We ran PBEsol+U on Co incorporated on the Mg sublattice (Co_Mg) in bridgmanite (MgSiO3) (1-in-8 replacement) and found that its net μ_spin per cell is 3 μ_B and its largest atomic spin magnetic moment is 2.710 μ_B.
We ran optPBE-vdW on Cu incorporated on the Zn sublattice (Cu_Zn) (site 3 of 3) in CdZn6O7 (Imm2) (1-in-12 replacement) and found that its net μ_spin per cell is 0.999 μ_B and its largest atomic spin magnetic moment is 0.562 μ_B.
We ran GGA-PBEsol on N incorporated on the O sublattice (N_O) (site 3 of 9) in K3TaNb2O9 (Pm) (1-in-18 replacement) and found that its net μ_spin per cell is 1 μ_B and its largest atomic spin magnetic moment is 0.563 μ_B.
When F incorporated on the O sublattice (F_O) (4-fold site) in KLaTi2O6 (C2/m) (1-in-18 replacement) is calculated with TM, the net μ_spin per cell is 1.001 μ_B and the largest atomic spin magnetic moment is 0.527 μ_B.
When Cs incorporated on the Ba sublattice (Cs_Ba) (6-fold site) in Ba3MoO6 (P21/c) (1-in-12 replacement) is calculated with r²SCAN, the net μ_spin per cell is 1 μ_B and the largest atomic spin magnetic moment is 0.356 μ_B.
When Au incorporated on the Fe sublattice (Au_Fe) in Cu3FeS4 (I-42m) (1-in-4 replacement) is calculated with HSE, the net μ_spin per cell is 8.485 μ_B and the largest atomic spin magnetic moment is 3.550 μ_B.
When a neutral H interstitial in SrCoSeO6 (P312) (27-atom cell) is calculated with HSE, the net μ_spin per cell is 2 μ_B and the largest atomic spin magnetic moment is 0.921 μ_B.
When a neutral Sn-on-Ti antisite (Sn_Ti) (site 2 of 2) in Ti2Sn3S8Se2 (P3m1) (supercell of 45 atoms) is calculated with rVV10, the net μ_spin per cell is 0.099 μ_B and the largest atomic spin magnetic moment is 0.030 μ_B.
We ran LDA on N substituting for O (site 1 of 4) in MgZn3O4 (Pmc21) (12.5% N) (remark: doubtful: the moment doesn't fit the electron count, so bands are partly filled on this k-mesh) and found that its net μ_spin per cell is 0.750 μ_B and its largest atomic spin magnetic moment is 0.541 μ_B.
We ran r²SCAN on the neutral As self-interstitial (As_i) in InAl5As6 (C2) (supercell of 48 atoms) and found that its net μ_spin per cell is 1 μ_B and its largest atomic spin magnetic moment is 0.186 μ_B.
We ran TASK on Ge substituting for B in Li2B2S5 (Cmcm) (1 in 8) and found that its net μ_spin per cell is 1 μ_B and its largest atomic spin magnetic moment is 0.199 μ_B.
When O substituting for N in H4MnAs3NS6 (R3) (1 in 4) is calculated with r2SCAN+rVV10, the net μ_spin per cell is 19 μ_B and the largest atomic spin magnetic moment is 4.405 μ_B.